First-principles data

Compound; Symmetry; Case; Functional; Remark; Result
polar orthorhombic (Pca21) Hf0.75Zr0.25O2 with Gd on 6.25% of the cation sites and compensating vacancies on 1.56% of the O sites; -; stress-free, one quasi-random Hf23Zr7Gd2O63 cell, lowest unconstrained path found for polarization reversal in 32 formula units; HSE06 on r2SCAN+rVV10 geometries; not checked against measurements; energy barrier for polarization reversal 59.4 meV per formula unit
rutile titanium dioxide; P4_2/mnm; Cu_Ti center, μ_tot(q = -2) = 1 μB, μ_tot(q = -3) = 0 μB; DFT-HSE06; "the carrier changes its orbital on the way; depends on the cell's size; such barriers missed their lab check, and real ones can be far lower"; "classical electron-capture energy barrier from the crossing of the configuration-coordinate curves, initial charge -2 0.01 eV; Marcus-theory energy barrier to electron capture, initial charge -2 0.01 eV"
adsorbed F atom on suspended monolayer GeSe with the puckered, black-phosphorus-like structure; -; -; DFT-HSE06; "one charge is never the lowest in HSE06 (negative U); such values missed their lab check"; "(+1/0) defect level above the top of the valence band 0.87 eV; donor ionization energy (+1/0) 1.04 eV; (+1/0) charge transition level relative to the vacuum level -4.25 eV; acceptor ionization energy (0/-1) 0.54 eV; (0/-1) defect level below the bottom of the conduction band 1.37 eV; (0/-1) charge transition level relative to the vacuum level -4.58 eV"
otherwise H-covered Ge(111); -; reaction CH3* + H* → CH4(g) (recombinative desorption) at two neighbouring top atoms (Ge-CH3 and Sn-H), 1.25 nm² cell; RPBE//r2SCAN+rVV10; r2SCAN+rVV10 missed its lab check on barriers; "reaction barrier 2.06 eV; activation energy of the reverse reaction starting from the adsorbed products 1.85 eV"
vitreous GeSe2; -; reaction Ge-Se + HF → Ge-F + H-Se of one molecule with one Ge-Se bond, representative scissile bond of 2.41 Å, attacked Ge center 4-fold coordinated by Se, departing Se 2-fold by Ge with a bond angle of 103°; r2SCAN on r2SCAN+rVV10 geometries; "not checked against measurements; a learned potential made the glass; includes a lasting rearrangement of the glass"; relative energy ΔE of the reactant complex (free gas + empty glass = 0) -0.15 eV
amorphous In-Zn-O with In:Zn = 1:3; -; "Zn atom (bonded to 4 O; 3.31 Å from the defect) at an O vacancy with one H 3.4 Å away (charge -1; as H on metal; the missing O was bonded to 3 In and 1 Zn; the metals nearest to the vacant site are In at 1.7 Å, Zn at 2.0 Å, Zn at 2.2 Å, Zn at 2.7 Å and Zn at 3.0 Å)"; HSE06 on r2SCAN geometries; "such values missed their lab check; a learned potential made the glass; it may ionize in a larger cell; metals trap two of the electrons, and in HSE06 such forms are almost never as stable as charge +1"; ⁶⁷Zn C_Q 16.2 MHz
commensurately strained Al0.25Ga0.75N on (0001) GaN; -; "N atom (bonded to 3 Ga at 1.86 to 2.02 Å and 1 Al at 1.91 Å; 3.2 Å from the defect's centre; 1.7 Å into the Al0.25Ga0.75N from the interface at the N face (000-1) of GaN) at an N vacancy (charge +3; 1.6 Å into the Al0.25Ga0.75N from the interface at the N face (000-1) of GaN) in a stack"; r2SCAN ΔSCF on HSE06 geometries; "atoms' shifts narrowly missed their lab check; one small model of the interface; the alloy is an ordered stand-in; includes this model's interface dipole"; N 1s core-level shift relative to the mean binding energy inside defect-free GaN 1.13 eV
H_i near HfO2/In-terminated InAs(001); -; 1.8 Å into the InAs from interface 1, the upper cation-terminated (001) face of InAs against HfO2, bonded to 1 O at charge +1, bonded to 1 In at charge -1; HISS; "one site in one model; shallow levels aren't counted; its depth differs with its charge"; charge state with the lowest formation energy at every Fermi level in the InAs gap 1 e
interstitial Ni in amorphous As2Se3; -; +1 charge state, average over supercells; DFT-r2SCAN; "a learned potential made the glass; the guest binds to a flaw of the glass in some cells"; "Bader charge on the nickel (Ni) atom before migration 0.46 e; total magnetic moment in the initial state of migration 1 Bohr magnetons; first-neighbor distance of Ni at the starting point of the migration path 2.33 angstrom; deformation energy of the glass, initial site of the hop 0.94 eV"
sapphire (alumina); -; Te_O center, μ_tot(q = +6) = 0 μB, μ_tot(q = +5) = 1 μB; DD-r2SCAN; "it has rearranged away from the named sites; the same atoms are lower as another defect; an unsure charge correction; such values missed their lab check"; "vertical PL energy, conduction band electron captured by the defect at q = +6 5.43 eV; E_opt (vertical), electron photoionization to the conduction band from charge +5 9.54 eV; vertical optical emission energy, defect to valence band, charge +5 before capture 0.61 eV; E_opt (vertical), hole photoionization to the valence band from charge +6 4.72 eV"
silicon; -; (C_Si + N_i) complex, μ_tot(q = 0) = 1 μB, μ_tot(q = -1) = 0 μB; DFT-r2SCAN; -; "ΔQ in the one-dimensional configuration coordinate diagram (0/-1) 1.16 amu^½ Å; largest single-atom relaxation between charge states 0 and -1 0.16 angstrom"
amorphous indium gallium zinc oxide with an atomic ratio of In:Ga:Zn = 2:1:3; -; "In atom (bonded to 5 O; to 6 O without the defect; 2.30 Å from the defect) at an O vacancy (charge 0; the missing O was bonded to 2 In and 2 Zn; nearest metals In at 1.6 Å, Zn at 1.8 Å, In at 2.3 Å, Zn at 2.5 Å and Zn at 3.4 Å)"; HSE06 on r2SCAN geometries; "such values missed their lab check, which had only other elements; a learned potential made the glass; the sign means little, as η is near 1"; ¹¹⁵In NMR quadrupolar coupling parameter C_Q 183 MHz
orthorhombic silicon carbodiimide nitride; Aea2; Ir_C center; G0W0 from r2SCAN + r2SCAN relaxation energies; "spin-orbit coupling matters here, and is left out; less sure for a partly filled d or f shell; a charge may not be stable; the carriers may be the host's own; the host's gap may be too narrow; not converged with the cell's size; not checked against measurements"; (+2/+1) defect level above the top of the valence band 0.23 eV
amorphous Ga-Zn oxide (Ga:Zn = 5:1); -; "O atom (bonded to 2 Ga and 1 Zn; 3.74 Å from the defect) at an O vacancy holding one H (charge +1; as H on metal; the missing O was bonded to 3 Ga; nearest metals Ga at 1.9 Å, Ga at 2.0 Å, Ga at 2.1 Å, Ga at 3.0 Å and Ga at 3.5 Å)"; HSE06 on r2SCAN geometries; "such values missed their lab check; a learned potential made the glass; the sign means little, as η is near 1"; ¹⁷O quadrupolar coupling constant C_Q -5.52 MHz
Zn2SnO4; P4122; Ti on Sn's site; DFT-r2SCAN; -; Bader charge of the Ti atom in charge state 0 2.34 e
aluminum nitride; -; (Y_Al + V_N) complex, charge -2, spin 1/2, about Cs symmetry, nucleus: N with 4 Al at 1.86 to 1.94 Å, 4.19 Å from the atom with the most spin, mean of 2 alike; DFT-HSE06; -; p-orbital spin population in the atom's PAW sphere 0.007 electrons
amorphous In-Ga-O with In:Ga = 1:1; -; "In atom (with a share of the trapped electrons; neighbours O at 2.12 and 2.22 Å; nearest metal Ga at 3.09 Å; 2.48 Å from the defect) at an O vacancy holding one H (charge -1; as H on metal; the missing O was bonded to 2 In and 1 Ga; nearest metals Ga at 1.9 Å, In at 2.3 Å, In at 2.5 Å, In at 3.6 Å and Ga at 3.7 Å)"; r2SCAN ΔSCF; "not checked against measurements; a learned potential made the glass; it may ionize in a larger cell; metals trap two of the electrons, and in HSE06 such forms are almost never as stable as charge +1; without the cell's charged background, about 0.2 eV higher per unit of positive charge"; In 3d chemical shift in binding energy, referenced to the average of all In sites in the defect-free film -0.87 eV
clean monoclinic ZrO2(-111) surface; -; Si atom (bonded to 2 H and I, and to O of the surface) of intact adsorbed SiH2I2, surface coverage 0.75 nm⁻²; r2SCAN+rVV10; "partly dissociated, with a bond stretched by over 18%; at best metastable, as a reacted form is lower"; "Si–H bond length 1.47 angstrom; Si–I bond length 2.55 angstrom; d(Si–O_surf) 1.66 angstrom; perpendicular height above the outermost heavy atom of the adsorbate-free substrate 1.5 angstrom"
rutile germanium dioxide; P4_2/mnm; Ir_Ge center, in the q = -1 charge state; DFT-r2SCAN; such values missed their lab check; "initial-state O 1s core-level binding energy shift relative to the pristine crystal, averaged over 4 atoms at 2.0 Å from the defect center (lower value of 2 inequivalent site types at that distance) -0.63 eV; mean O 1s BE shift vs. defect-free bulk in the initial-state approximation (2 atoms 2.0 Å from the defect centre, higher-valued of 2 groups at this distance) -0.39 eV; Ge 2p core-electron binding energy shift ΔCEBE referenced to defect-free bulk (initial-state model, mean of 2 atoms at a distance of 2.9 Å from the defect centre) -0.57 eV; O 1s core-electron binding energy shift ΔCEBE referenced to defect-free bulk (initial-state model, mean of 4 atoms at a distance of 3.3 Å from the defect centre) -0.26 eV; Ge 2p core-electron binding energy shift ΔCEBE referenced to defect-free bulk (initial-state model, mean of 3 atoms at a distance of 3.4 Å from the defect centre) -0.36 eV"
amorphous indium gallium zinc oxide with an atomic ratio of In:Ga:Zn = 2:1:2; -; "O atom (neighbours In at 2.02 Å (which has 5 O), In at 2.16 Å (5 O), In at 2.24 Å (4 O); 3.88 Å from the defect) at an O vacancy holding one H (charge -1; as H on metal; the missing O was bonded to 3 In and 1 Ga; nearest metals Ga at 1.8 Å, In at 2.2 Å, In at 2.4 Å, In at 2.5 Å and Ga at 3.4 Å)"; HSE06 on r2SCAN geometries; "such values missed their lab check; a learned potential made the glass; it may ionize in a larger cell; metals trap two of the electrons, and in HSE06 such forms are almost never as stable as charge +1"; "¹⁷O quadrupolar coupling constant C_Q -2.88 MHz; EFG tensor asymmetry 0.73"
vitreous WO3; -; reaction W-O + NH3 → W-NH2 + H-O of one molecule with one W-O bond, scission of one 1.83 Å bond chosen for its low-energy product, with 6 O around the attacked tungsten and 2 W subtending 112° at the leaving oxygen; r2SCAN+rVV10; "a learned potential made the glass; other bonds change too; its cells are open ones, with large voids"; zero-point vibrational energy correction for the pre-reactive complex with respect to the separated molecule and glass 0.14 eV
dissociative electron attachment to TaCl4(N,N'-dimethylacetamidinate) in the gas phase, giving TaCl4⁻ + the neutral N,N'-dimethylacetamidinyl radical; -; Me-amd: N,N'-dimethylacetamidinato; ωB97M-V//ωB97X-D3(BJ); "not checked against measurements; a ground state's spin is unsure"; minimum energy thermochemically required for the reaction at 0 K 2.08 eV
H loss from SiH3CH3* to give SiH2CH3* and H* on the Si-terminated (10-12) facet of NbSi2 already carrying 5.2 I adatoms per nm²; -; periodic surface cell of 1.53 square nanometres; rev-vdW-DF2; "not checked against measurements; the surface itself rearranges; an adsorbed state may be short-lived; the layer rearranges into a higher form than its reference, and a lower one may exist"; surface reaction energy ΔE, each adsorbate in its own cell -0.50 eV
surface reaction SiClI_ads → SiI_ads + Cl_ads on CoSi2(110), Co/Si termination; -; -; RPBE//rev-vdW-DF2; not checked against measurements; surface reaction energy ΔE, each adsorbate in its own cell -0.35 eV